am-InGaZnO4, 96 O atoms, non-defective cell, melt-quench realization 3 by DFT (r2SCAN) (remark: not checked against measurements; a learned potential made the glass) -> site-averaged O 1s binding energy shift ΔEB without final-state effects for the 5 atoms with a first coordination shell of 2 In and 2 Zn, relative to the overall O average -0.22 eV, site-averaged O 1s binding energy shift ΔEB without final-state effects for the 8 atoms with a first coordination shell of 3 In and 1 Zn, relative to the overall O average 0.07 eV, site-averaged O 1s binding energy shift ΔEB without final-state effects for the 11 atoms with a first coordination shell of 1 In and 2 Ga, relative to the overall O average 0.09 eV, average initial-state O 1s binding energy shift of the 4 atoms coordinated by 1 In, 2 Ga and 1 Zn relative to the overall O average 0.10 eV, average initial-state O 1s binding energy shift of the 11 atoms coordinated by 1 In, 1 Ga and 1 Zn relative to the overall O average -0.18 eV, average initial-state O 1s binding energy shift of the 14 atoms coordinated by 1 In, 1 Ga and 2 Zn relative to the overall O average 0.17 eV
disordered RuO2 layer on Ru(0001), with 3.8 OH per nm² (a model of ruthenium's native oxide), reaction OH* + AcOH → OAc* + H2O (AcOH = acetic acid), 1.57 nm² cell, gas at 10 Pa by transition-state theory on optB88-vdW//r2SCAN+rVV10 (remark: not checked against measurements; an upper limit; its electronic state is in doubt; one patch of a glass that a learned potential made; the path is probably at a poor site) -> EA (Arrhenius) for volatile product desorption at 250 °C 0.77 eV, log10(k_des/s⁻¹) of the gaseous product at 250 °C 9.0
beta-gallium oxide (space group No. 12), sulfur–gallium defect pair (S_O–Ga_i), +1 charge state, on the gallium site coordinated by 6 O at 1.94 to 2.08 Å and the oxygen site coordinated by 3 Ga at 1.84 to 1.94 Å by DFT (r2SCAN) (remark: such values missed their lab check) -> initial-state O 1s core-level binding energy shift relative to the pristine crystal, averaged over 2 atoms at 2.0 Å from the defect center (lower value of 2 inequivalent site types at that distance) 0.07 eV, initial-state O 1s core-level binding energy shift relative to the pristine crystal for an atom 2.0 Å from the defect center (higher value of 2 inequivalent site types at that distance) 0.43 eV, initial-state contribution to the O 1s XPS binding-energy shift from the pristine crystal, averaged over 2 atoms 2.8 Å from the defect centre 0.33 eV, initial-state O 1s core-level binding energy shift relative to the pristine crystal for an atom 2.9 Å from the defect center 0.06 eV, initial-state O 1s core-level binding energy shift relative to the pristine crystal for an atom 3.1 Å from the defect center 0.51 eV, initial-state O 1s core-level binding energy shift relative to the pristine crystal for an atom 4.1 Å from the defect center 1.18 eV
reaction Al(dmap)(CH3)* → Al(dmap)* + CH3* on Cu(111), dmap: 1-dimethylamino-2-propoxide by rev-vdW-DF2 (remark: this method puts whole depositions too far uphill) -> ΔEr (each adsorbed species calculated separately) 0.45 eV
O vacancy near the interface of Hf0.5Zr0.5O2/SiO2 on Si(001), 3.7 Å into the amorphous Hf0.5Zr0.5O2 from interface 3, the second interface of SiO2 with Hf0.5Zr0.5O2, at a site bonded to 2 Hf + 1 Zr, Fermi level at the VBM of Si, against O2 molecules by DFT (r2SCAN) (remark: one site in one model; not checked against measurements) -> formation energy of the 0 charge state 6.44 eV
scandium trialuminide (Al3Sc) (space group No. 221), aluminum-site chromium (Cr_Al) by DFT (r2SCAN) -> Cr Bader charge -0.17 e, magnetic moment on the Cr atom 3.56 μB, Ω_rel 2.3 Å3, shortest chromium-aluminum distance 2.84 Å, shortest chromium-scandium distance 2.94 Å
gas-phase EI fragmentation pathway LuBr3 + e⁻ → LuBr2 + Br⁺ + 2e⁻ by CCSD(T)//ωB97X-D3(BJ) (remark: not checked against measurements) -> minimum energy thermochemically required for the reaction at 0 K 16.19 eV
chlorine–rubidium neutral-atom pair in isolation, different orbitals for different spins, lowest state found by scalar-relativistic r2SCAN -> ⟨S²⟩(R = 0.2 Å) 0.00, ⟨S²⟩(R = 0.25 Å) 0.00, ⟨S²⟩(R = 0.3 Å) 0.00, ⟨S²⟩(R = 0.35 Å) 0.00, ⟨S²⟩(R = 0.4 Å) 0.00, ⟨S²⟩(R = 0.45 Å) 0.00